{"formula": "TiNbMo6", "sg": "Amm2", "case": "neutral molybdenum vacancy (V_Mo) (site 1 of 4), relative to the pure elements, supercell of 32 atoms", "xc": "r²SCAN+SOC", "remark": "doubtful: it includes the strain energy of another functional's geometry", "formation enthalpy [eV]": 4.4}
{"formula": "Sc3IrO", "sg": "Cmcm", "case": "neutral Sc vacancy (15-fold site), 30-atom cell, from the pure elements", "xc": "HSE06", "remark": "doubtful: it includes the strain energy of another functional's geometry", "formation enthalpy [eV]": 2.5}